Calculated properties

| Compound | Space group | Theory | Result |
|---|---|---|---|
| trigonal FGa2LuMgSe6Sr | #149 | r2SCAN+rVV10 | V/N 25.6 Å³ per atom |
| orthorhombic Ir2OsTa | #63 | r2SCAN | transport spin polarization (negative if minority spins dominate) 0.00 %; smallest principal value of the plasma frequency tensor 4.17 eV; maximum plasma frequency over all directions 4.74 eV; resistivity–MFP product 11.0 10⁻¹⁶ Ω m²; (ρλ)_min (best transport axis) 9.5 10⁻¹⁶ Ω m²; resistivity times electron mean free path along the axis where the product is largest 12.5 10⁻¹⁶ Ω m² |